crystal	system	functional	remark	result
β-Si₃N₄(0001) surface terminated with 6.0 OH nm⁻² and 6.0 NH nm⁻²	reaction O-H* + MoO2Cl2 → O-MoO2Cl* + HCl at a full inhibitor layer of bis(dimethylamino)dimethylsilane (bound by SiMe2(NMe2)2 + H* → SiC4H12N* + C2H7N; 2.0 per nm²), less one molecule per cell,, in-plane cell area 1.50 nm², pressure of the gas 10 Pa	transition-state theory on r²SCAN+rVV10	not checked against measurements; the slab has a lower form; with estimated vibrations	Arrhenius activation energy of the surface reaction starting from the adsorbed state at 400 °C 1.03 eV; log10 of the attempt frequency for reaction from the adsorbed state in s⁻¹ at 400 °C 13.2; log10 of the first-order rate constant for reaction of the adsorbed species, in s⁻¹, at 400 °C 5.5; log10 of the rate constant of the reverse reaction in s⁻¹ at 400 °C 7.7; Arrhenius activation energy of the gaseous product's desorption step, 400 °C 0.52 eV; log10 of the product desorption prefactor in s⁻¹ (400 °C) 14.9
OH-terminated amorphous SiO₂ (4.1 OH nm⁻²)	reaction O-H* + HfCp(NMe2)3 → O-Hf(C5H5)(NMe2)2* + HNMe2 (HfCp(NMe2)3 = (cyclopentadienyl)tris(dimethylamido)hafnium) at a full inhibitor layer of benzotriazole (bound by benzotriazole + OH* → C6H4N3* + H2O; 2.1 per nm²), less one molecule per cell,, in-plane cell area 1.45 nm², pressure of the gas 10 Pa	transition-state theory on HSE06-D3(BJ)//r²SCAN+rVV10	not checked against measurements; from a constrained structure, not a true saddle; one patch of a glass that a learned potential made; the reference layer relaxed to a lower form; the slab has a lower form; with estimated vibrations	Arrhenius activation energy of the surface reaction starting from the adsorbed state at 250 °C 0.11 eV; log10 of the first-order rate constant for reaction of the adsorbed species, in s⁻¹, at 250 °C 9.1; log10 of the rate constant of the reverse reaction in s⁻¹ at 250 °C 6.8; log10 of the reaction probability at 250 °C -1.3
OH-terminated amorphous Al₂O₃ (7.2 OH nm⁻²)	reaction O-H* + GaMe3 → O-GaMe2* + CH4 (GaMe3 = trimethylgallium) at a full inhibitor layer of (dimethylamino)trimethylsilane (bound by SiMe3(NMe2) + H* → SiC3H9* + C2H7N; 2.7 per nm²), less one molecule per cell,, in-plane cell area 1.11 nm², pressure of the gas 10 Pa	transition-state theory on HSE06-D3(BJ)//r²SCAN+rVV10	not checked against measurements; one patch of a glass that a learned potential made; the slab has a lower form; with estimated vibrations	Arrhenius activation energy of the surface reaction starting from the adsorbed state at 250 °C 0.49 eV; log10 of the first-order rate constant for reaction of the adsorbed species, in s⁻¹, at 250 °C 8.5; log10 of the rate constant of the reverse reaction in s⁻¹ at 250 °C -7.0; Arrhenius activation energy of the gaseous product's desorption step, 250 °C 0.18 eV; log10 k_des (k_des in s⁻¹) for the gaseous product at 250 °C 10.8; log10 of the reaction probability at 250 °C 0.0
bare Cu(111)	reaction HfCl4 → HfCl3* + Cl* at a full inhibitor layer of (dimethylamino)dimethyl(octyl)silane (bound by SiMe2(nOct)(NMe2) → SiC12H28N* + ½ H2; 1.3 per nm²), less one molecule per cell,, 1.48 nm² cell, gas at 10 Pa	transition-state theory on r²SCAN+rVV10	not checked against measurements; with estimated vibrations	Arrhenius activation energy of the surface reaction starting from the adsorbed state at 250 °C 0.27 eV; log10 of the attempt frequency for reaction from the adsorbed state in s⁻¹ at 250 °C 13.1; log10 of the first-order rate constant for reaction of the adsorbed species, in s⁻¹, at 250 °C 10.5; log10 of the rate constant of the reverse reaction in s⁻¹ at 250 °C 11.9; log10 of the site-normalized forward reaction rate in s⁻¹ at 250 °C, treating the reaction as irreversible 4.1
clean (0001) surface of ruthenium	reaction Hf(MeCp)2Me(OMe) → C14H19HfO* + H* (by C-H scission; Hf(MeCp)2Me(OMe) = methoxo(methyl)bis(methylcyclopentadienyl)hafnium) at a full inhibitor layer of 3-hexyne (bound by hexyne → C6H9* + ½ H2; 3.2 per nm²), less one molecule per cell,, in-plane cell area 1.57 nm², pressure of the gas 10 Pa	transition-state theory on optB88-vdW//r²SCAN+rVV10	not checked against measurements; with estimated vibrations	Arrhenius activation energy of the surface reaction starting from the adsorbed state at 250 °C 0.84 eV; log10 of the first-order rate constant for reaction of the adsorbed species, in s⁻¹, at 250 °C 2.4; log10 of the rate constant of the reverse reaction in s⁻¹ at 250 °C 7.9; log10 of the reaction probability at 250 °C -9.7
clean (110) surface of tungsten	reaction Hf(NMe2)4 → C8H23HfN4* + H* (by C-H scission; Hf(NMe2)4 = tetrakis(dimethylamido)hafnium) at a full inhibitor layer of iodoethane (bound by EtI → C2H4* + I* + ½ H2; 2.7 per nm²), in-plane cell area 1.48 nm², pressure of the gas 10 Pa	transition-state theory on rev-vdW-DF2//r²SCAN+rVV10	not checked against measurements; the inhibitors move aside, over an unknown barrier; with estimated vibrations	Arrhenius activation energy of the surface reaction starting from the adsorbed state at 250 °C 1.07 eV; log10 of the first-order rate constant for reaction of the adsorbed species, in s⁻¹, at 250 °C -1.8; log10 of the rate constant of the reverse reaction in s⁻¹ at 250 °C 7.5; log10 of the reaction probability at 250 °C -15.5
pristine (100) surface of TiN	reaction Hf(NMe2)4 → C8H23HfN4* + H* (by C-H scission, on the surface's metal atoms; Hf(NMe2)4 = tetrakis(dimethylamido)hafnium) at a full inhibitor layer of pyridine (bound by pyridine → C5H4N* + ½ H2; 4.5 per nm²), less one molecule per cell,, in-plane cell area 1.78 nm², pressure of the gas 10 Pa	transition-state theory on r²SCAN+rVV10	not checked against measurements; a higher saddle may lie on the way; its electronic state is in doubt; with estimated vibrations	Arrhenius activation energy of the surface reaction starting from the adsorbed state at 250 °C 2.21 eV; log10 of the attempt frequency for reaction from the adsorbed state in s⁻¹ at 250 °C 7.8; log10 of the first-order rate constant for reaction of the adsorbed species, in s⁻¹, at 250 °C -13.5
OH-terminated amorphous HfO₂ (6.7 OH nm⁻²)	reaction O-H* + Ru(tmm)(CO)3 → O-Ru(CO)3(tmm·H)* (Ru(tmm)(CO)3 = tricarbonyl(trimethylenemethane)ruthenium) at a full inhibitor layer of (dimethylamino)trimethylsilane (bound by SiMe3(NMe2) + H* → SiC3H9* + C2H7N; 2.5 per nm²), in-plane cell area 1.19 nm², pressure of the gas 10 Pa	transition-state theory on r²SCAN+rVV10	not checked against measurements; from a constrained structure, not a true saddle; one patch of a glass that a learned potential made; with estimated vibrations	Arrhenius activation energy of the surface reaction starting from the adsorbed state at 250 °C 2.17 eV; log10 of the attempt frequency for reaction from the adsorbed state in s⁻¹ at 250 °C 11.9; log10 of the first-order rate constant for reaction of the adsorbed species, in s⁻¹, at 250 °C -9.0; log10 of the rate constant of the reverse reaction in s⁻¹ at 250 °C 3.4; log10 of the site-normalized forward reaction rate in s⁻¹ at 250 °C, treating the reaction as irreversible -16.5